DFT results

Compound, Space group, Functional, Result
In3TlBr4, "Amm2, #38", optB86b-vdW, density 5.60 g/cm³; energy above competing phases 2 meV/atom
PtMgCa, "I4/mmm, #139", DFT (PBEsol), density 6.64 g/cm³; states at Fermi level 0.45 per eV per atom
BiHg2Au3, "R3m, #160", r2SCAN meta-GGA, density 15.42 g/cm³; cohesive energy 2.17 eV/atom; states at Fermi level 0.34 per eV per atom
SnAl2BeAs4, "I-4, #82", r2SCAN meta-GGA, density 4.42 g/cm³; energy above competing phases 7 meV/atom; cohesive energy 3.65 eV/atom
PbMgLi2, "F-43m, #216", DFT (PBEsol), density 5.08 g/cm³; states at Fermi level 0.13 per eV per atom
SmInSe2, R-3m, r2SCAN+rVV10, density 6.04 g/cm³; energy above competing phases 62 meV/atom
Mo2CH, I41/amd, DFT (PBEsol), density 8.99 g/cm³; states at Fermi level 0.44 per eV per atom
TaLiSiO5, "Cc, #9", r2SCAN meta-GGA, density 5.13 g/cm³; energy above competing phases 11 meV/atom; cohesive energy 6.53 eV/atom